Calculated properties

Within EAM (force field), orthorhombic PtAg$_{3}$ (Pnnm) is found to have a lowest zone-centre optic mode frequency (negative when imaginary) of 44.11 cm-1.